First-principles data

Q: What does optB86b-vdW give for a neutral vacancy on the In sublattice (V_In) in ordered In0.25Al0.75P (Cm) (48-atom cell) (remark: doubtful: the moment doesn't fit the electron count, so bands are partly filled on this k-mesh)?
A: The calculated width of the largest electronic gap close to EF is 1.465 eV and the calculated E_gap (HOMO-LUMO) is 0.000 eV.

Q: What does GAM give for a neutral vacancy on the Ta sublattice (V_Ta) (site 7 of 7) in ordered Ta1.75Nb0.25C (P3m1) (48-atom cell, from the pure elements) (remark: doubtful: it includes the strain energy of another functional's geometry)?
A: The ΔEf is 5.99 eV.

Q: What does DFT-PBEsol give for CoSi (R-3m)?
A: The c44 is 4.75 GPa and the highest spin magnetic moment among all atomic sites is 0.469 μ_B.

Task: estimate the BEEF-vdW result for In4Cu4BiSb3 (P-43m) (remark: doubtful: it includes the strain energy of another functional's geometry).
Answer: mixing energy relative to InCuSb and InCuBi in the F-43m structure 1.018 meV atom⁻¹

Task: estimate the PBEsol+DMFT result for a (001) slab of TaNi4P2 (P42/mnm) (3.5 Å film).
Answer: largest long-lived d-shell local moment in the paramagnetic state 0.118 μ_B, largest instantaneous d-electron local moment 0.999 μ_B and mass enhancement factor 1.476

Q: What does r²SCAN+D3(BJ)-ATM give for Ga substituting for Zn in ilmenite-type ZnSiO3 (R-3) (1 in 8)?
A: The energy of substitution is 2.13 eV.

Q: What does DFT-HSE06 give for CaMnRuSi2 (I-4m2)?
A: The D(E) averaged from about 0.4 eV below to about 0.4 eV above EF is 0.328 states/eV per atom, the spin polarisation near the Fermi level is -14.52 % and the highest spin magnetic moment among all atomic sites is 3.689 μ_B.

Task: estimate the DFT-HSE06 result for Ni substituting for Ge in Hf5Ge3 (P63/mcm) (1 in 12).
Answer: D(E) averaged from about 0.4 eV below to about 0.4 eV above EF 0.395 states/eV per atom

Q: What does DFT-PBEsol give for a neutral vanadium antisite on the Ti site (site 2 of 2) in ZrTi2VN4 (F222) (32-atom cell) (remark: doubtful)?
A: The average outward breathing displacement of the defect's nearest neighbours is -0.004 Å and the largest atomic shift in the host crystal is 0.104 Å.

Q: What does PET-MAD-S 1.6 (machine-learned potential) give for Sn2Pb3STe4 (Imm2)?
A: The GH is 16.36 GPa, the E_Hill is 42.14 GPa, the highest zone-center phonon frequency of the computed cell is 171.4 cm^-1, the Hill-averaged Poisson ratio is 0.288, the polycrystalline longitudinal elastic wave velocity vl is 2.787 km s⁻¹ and the speed of sound (shear waves, polycrystal) is 1.520 km s⁻¹.

Q: What does DFT-r2SCAN give for Pt substituting for Au (9-fold site) in BaAu3Si (I4mm) (1 in 15)?
A: The D(E) averaged from about 0.4 eV below to about 0.4 eV above EF is 0.400 states/eV per atom.

Task: estimate the DFT-HSE06 result for vanadium substituting for Zn (site 2 of 4) in ordered Cd0.375Hg0.125Zn0.5Te (R3m) (1 in 12).
Answer: calculated width of the largest electronic gap close to EF 0.901 eV, calculated E_gap (HOMO-LUMO) 0.901 eV, total magnetic moment per cell 3 μ_B and highest spin magnetic moment among all atomic sites 2.708 μ_B